First-principles data

Cs$_3$K$_2$AuSb$_2$ [R$\bar{3}$m] | hybrid DFT (HSE06) | calculated VBM–CBM gap 1.57 eV
Pd$_2$Cu$_7$Sn$_3$ [Imm2] | r²SCAN+rVV10 | electronic DOS in a window of about ±0.4 eV centered on the Fermi energy 0.300 states/eV per atom
La$_2$Nb$_2$C$_3$ [C2/m] | DFT (r2SCAN) | electronic DOS in a window of about ±0.2 eV centered on the Fermi energy 0.699 states/eV per atom
YGaCO [P6$_3$mc] | DFT (PBEsol) | m$_h$* (harmonic average over directions) 0.481 mₑ | median photon energy hν for optical transitions 5.224 eV
Ta5RuGe2 [P-4m2] | DFT (r2SCAN) | density 14.64 g/cm3 | mean nearest-neighbour (NN) spacing 2.596 Å | lattice parameter a 5.100 Å | lattice parameter c 5.019 Å | mean distance d$_{avg}$ of the 14 nearest atoms from the Ta site 2.947 Å
CoNiGa2 [Pm] | PET-OMat-S (machine-learned potential) (remark: without LO-TO splitting) | highest Γ-point phonon frequency 273 cm⁻¹
ordered W$_{0.5}$Mo$_{0.5}$S$_{1.5}$Te$_{0.5}$, 2D form | DFT (r2SCAN) | m$_h$* (harmonic average over directions) 2.978 mₑ
SbGaO$_2$Se [P4mm], -1.5% (001) biaxial strain | MS2 | volume per atom 16.1 Å^3/atom